InGaZnO4 in a low-density amorphous state at 5.53 g/cm³, In atom (bonded to 5 O; to 6 O without the defect; 2.38 Å from the defect) at an O vacancy (charge +2; the missing O was bonded to 2 In and 1 Zn; nearest metals In at 2.2 Å, In at 2.4 Å, Zn at 2.6 Å, Zn at 3.7 Å and Zn at 3.7 Å)
functional: r2SCAN
remark: not checked against measurements; a learned potential made the glass; without the cell's charged background, about 0.2 eV higher per unit of positive charge; with the core hole its sign may differ
initial-state In 1s binding-energy shift (relative to its element's mean in the defect-free film): 0.49 eV
initial-state In 1s binding-energy shift (relative to the same atom without the defect): 0.63 eV